Calculated properties

[a collision-limit estimate on ωB97M(2)//PBE0-D3(BJ)] gas-phase reaction SiH2Et2 → SiH2Et + Et (remark: not checked against measurements): log₁₀ of the upper-bound high-pressure-limit rate coefficient in s⁻¹ at 200 °C = -20.0, log₁₀ of the upper-bound high-pressure-limit rate coefficient in s⁻¹ at 300 °C = -13.0, log₁₀ of the upper-bound high-pressure-limit rate coefficient in s⁻¹ at 400 °C = -8.0
[LAK on r2SCAN geometries] melt-quenched amorphous InGaZnO₄ (quench rate 3 K/ps), O atom (bonded to 2 In, 1 Ga and 1 Zn; 3.83 Å from the defect) at interstitial H (charge -1; as H on metal; nearest metals Zn at 1.8 Å, In at 2.0 Å, Zn at 2.1 Å, Ga at 3.1 Å and Ga at 3.4 Å) (remark: such values missed their lab check; a learned potential made the glass; usually not the lowest form at this charge; includes a lasting rearrangement of the glass; the sign means little, as η is near 1): ¹⁷O C_Q = -2.65 MHz
[r2SCAN+rVV10] polar orthorhombic (Pca21) ZrO₂ with Lu on 6.25% of the cation sites and Nb on 6.25% of the cation sites, zero external stress, single Zr₂₈Lu₂Nb₂O₆₄ SQS cell, lowest-lying free (unconstrained) switching path found, 32-f.u. cell: volume per cation site (TS) = 34.03 Å^3, computed electronic band gap (at the transition state) = 3.74 eV
[DFT-PBEsol] Al1 Re2 [I4/mmm], randomly placed Al vacancies, concentration 19% on the aluminum sublattice, 6.2 per 100 sites overall (remark: a cell changed shape, which a film might not allow): g(EF), electronic density of states per atom at the Fermi level = 0.46 states/(eV atom)